First-principles data

Task: estimate the DFT-PBEsol result for TiV$_{3}$C$_{3}$ [R3m, #160] (under biaxial strain of +1.5% in the (0001) plane).
Answer: DOS within ~0.2 eV of E$_{F}$ 0.727 states/eV per atom, strain-induced change in total energy 5.433 meV per atom and average in-plane stress (tensile positive) 5.560 GPa

Q: What does sX-LDA give for ordered In$_{0.5}$Al$_{0.5}$Sb$_{0.5}$As$_{0.5}$ [Pmm2, #25]?
A: The calculated energy gap is 0.6 eV.

Task: estimate the PBEsol+D3(BJ) result for AgHg$_{2}$GaTe$_{4}$ [I$\bar{4}$2m, #121] (under biaxial strain of -1.5% in the (001) plane).
Answer: cell volume per atom 31 Å3/atom

Q: What does DD-PBE0 give for C$_{20}$H$_{28}$Se$_{4}$ [P$\bar{1}$, #2] (lattice parameters set to C$_{20}$H$_{28}$S$_{4}$ values)?
A: The calculated minimum direct energy gap is 2.920 eV.

Task: estimate the DFT-PBEsol result for Zr8NiRuGa2 [P422].
Answer: cell volume per atom 19 Å3/atom

Q: What does DFT-HSE06 give for In$_{4}$NAs$_{3}$ [P3m1, #156] (under uniaxial strain of +1% in the [0001] direction)?
A: The calculated energy gap is 0.0 eV.

Task: estimate the mBEEF result for Ta$_{2}$V$_{2}$CrRh [Cm, #8] (remark: doubtful: it includes the strain energy of another functional's geometry).
Answer: E$_{form}$ -0.2 eV/atom

Q: What does r2SCAN+rVV10 give for TiMnTe$_{4}$ [C2/m, #12] (under biaxial strain of -0.8% in the (100) plane)?
A: The unit-cell parameter a is 14.50 Å, the lattice parameter b is 3.823 Å, the lattice parameter c is 6.556 Å, the mass per unit volume is 6.266 g/cc, the average distance from each atom to its closest neighbor is 2.732 Å and the shortest Mn nearest-neighbour distance is 2.721 Å.

Q: What does HSE06+D3 give for Zr2Se3Te [C2/m] (+1% uniaxial strain along [010])?
A: The longest Te–neighbour distance in the first coordination sphere is 2.908 Å and the average lateral strain is -0.207 %.

Q: What does BEEF-vdW give for W$_{2}$MoPt [R$\bar{3}$m, #166]?
A: The DOS within ~0.2 eV of E$_{F}$ is 0.862 states/eV per atom and the avg. Fermi velocity v$_{F}$ is 4.183 10⁵ m/s.

Q: What does DFT-r2SCAN give for Ru$_{3}$Ni$_{2}$Al$_{5}$ [P2/m, #10] (under biaxial strain of +1.5% in the (001) plane)?
A: The calculated energy gap is 0.0 eV.

Task: estimate the DFT-HSE06 result for A-type Y$_{2}$O$_{3}$ (under uniaxial strain of -3% in the [11$\bar{2}$0] direction).
Answer: calculated energy gap 5.8 eV
Experimentally, unstrained Y2O3 (Ia-3) has a band gap of 5.6 eV (approximate value).

Task: estimate the DFT-r2SCAN result for LaLuO$_{3}$ [P3m1, #156].
Answer: cell volume per atom 15 Å3/atom

Q: What does DFT-r2SCAN give for Mo$_{3}$Pt$_{5}$ [Pbam, #55]?
A: The DOS within ~0.4 eV of E$_{F}$ is 0.978 states/eV per atom and the total energy with respect to the P4/mmm structure is 102.2 meV per atom.

Q: What does r2SCAN+D3(BJ) give for NbSe$_{2}$ [C2/m, #12] (remark: doubtful: the cell's symmetry or starting geometry may have kept it from a lower structure)?
A: The DOS within ~0.4 eV of E$_{F}$ is 0.529 states/eV per atom.

Task: estimate the PET-OMat-S+D3(BJ) (machine-learned potential) result for SrBr2 [R-3m].
Answer: C$_{44}$ 6.94 GPa and Poisson's ratio (Voigt–Reuss–Hill average) 0.294